Computed values

[G₀W₀@r2SCAN] Ag₃Au₂In (space group Pmmm): G0W0 electron lifetime at 2 eV = 15.6 fs, G₀W₀ IMFP for 2 eV electrons = 17.0 nm, G₀W₀ IMFP for 5 eV electrons = 3.7 nm, G0W0 quasiparticle lifetime of holes 2 eV below the Fermi level = 15.2 fs, hot-hole inelastic mean free path λh at 2 eV from one-shot GW = 15.7 nm
[r2SCAN meta-GGA] Ac2S3 (space group R-3c), temperature: 300: lattice thermal conductivity κL in the c direction at 300 K from the phonon BTE with the r2SCAN functional = 3.13 W m-1 K-1
[r2SCANh] KNaHg2Sb2Te6 (space group Pmn21): cell volume per atom = 38.3 Å³/atom
[G₀W₀@r2SCAN (with r2SCAN's spin-orbit coupling added)] TlGeTe₂ (space group P2₁/c): computed Eg^dir (G0W0+SOC) = 1.23 eV, computed minimum direct gap minus fundamental gap from G0W0 with spin-orbit coupling = 0.24 eV
[r2SCAN meta-GGA] Bi₄GeTe₇ (space group P3̄m1): shear modulus G = 15 GPa, Young modulus = 37 GPa
[r2SCAN meta-GGA] TiRuSi₄ (space group F222): cell volume per atom = 13.1 Å³/atom
[r2SCAN meta-GGA] TiSnO4 (space group Cmm2): electronic dielectric constant = 5.06, lowest zone-center optical phonon frequency = 133 cm⁻¹, highest phonon frequency at Γ with the non-analytical term correction = 804 cm⁻¹
[r2SCAN+rVV10] Ga₃Mo₄TeSe₁₀ (space group P321), no spin: formation energy = -0.68 eV/atom
[harmonic phonons in HSE06 (as a correction to r2SCAN's)] PaNbO5 (space group Pnma), element: O: lowest HSE06 optical phonon frequency at Γ (negative if imaginary) = 49 cm⁻¹, maximum HSE06 phonon frequency at Γ (no NAC) = 918 cm⁻¹, lowest phonon frequency at cell-doubling wavevectors (HSE06, negative if imaginary) = 41 cm⁻¹, minimum phonon frequency ω_min from the HSE06 hybrid functional (negative if imaginary, otherwise 0) = 0 cm⁻¹, upper limit of the phonon spectrum calculated with HSE06 = 919 cm⁻¹, ⟨ωph⟩ (HSE06) = 331 cm⁻¹
[r2SCAN meta-GGA] ThPtSb₃ (space group Pbcm): cell volume per atom = 25.7 Å³/atom
[r2SCAN+rVV10] CsAu (space group Fm-3m): K0 = 12 GPa
[r2SCAN meta-GGA] Sc₃Zr₄Tc₁₆Zn (space group P3m1): formation energy = -0.27 eV/atom